Calculated properties

H-terminated Ge(111) (one H per surface Ge atom), etch step (*Ge)GeH3 + HF(g) → *GeH + GeH3F(g) (HF breaking the last Ge-Ge back bond), 1.25 nm² cell / HSE06-D3(BJ)//r2SCAN+rVV10 with a CCSD(T) cluster correction (remark: r2SCAN+rVV10 missed its lab check on barriers) / intrinsic activation barrier (referenced to the adsorbed reactants): 2.12 eV / energy of the transition state with respect to the infinitely separated reactants: 1.98 eV / backward barrier from the surface-bound products: 1.98 eV
Si-H bond oxidation by H2O2 together with F⁻ in water, with the Si(SiH3)2(OH)-H cluster representing silicon, 3 further explicit waters, etchant at 1 mol/L, its parts already together, multistep oxidation / DLPNO-CCSD(T)/CBS//B3LYP-D4 plus ωB97M-V/SMD solvation (remark: this method missed its lab check) / free energy of activation ΔG_act (25 °C, max. rise from reactants or any prior minimum): 87.3 kJ mol⁻¹ / log10 of the Eyring rate constant per bond (s⁻¹) at 25 °C and 1 M preassociated etchant: -2.5